Calculations on the (0001) surface of HfNCl (space group R-3m) (ending in Cl over Hf, from the bulk band edges) with HSE yield an ionization potential of 7.21 eV.

Calculations on the (11-20) CoSc7I12 surface (space group R-3) (top layer I, then I, I and Sc, from the bulk band edges) with HSE yield an ionization potential of 4.63 eV.

Calculations on the (001) Na2Cu2Si4O11 surface (space group P-1) (top layer O, then Cu, from the bulk band edges) with HSE yield an ionization potential of 7.51 eV.

Calculations on the (001) Cu2Ga2TeSe3 surface (space group C2) (top layer Se, then Ga, from the bulk band edges) with HSE yield an ionization potential of 5.63 eV.

With r2SCAN+rVV10, we obtain for the (0001) BiSbTe3 surface (space group R3m) (top layer Te, then Bi, from the bulk band edges) an ionization potential of 5.02 eV.

With r2SCAN+rVV10, we obtain for the (101) TlGaTe2 surface (space group I4/mcm) (top layer Te, then TlGa, from the bulk band edges) an ionization potential of 4.85 eV.

With r2SCAN+rVV10, we obtain for the (001) Sb2S3 surface (space group P-1) (top layer S, then S and Sb, from the bulk band edges) an ionization potential of 5.64 eV.

Calculations on the (110) surface of BaFeN2 (space group Cmce) (ending in BaN over N, from the bulk band edges) with HSE yield an ionization potential of 3.74 eV.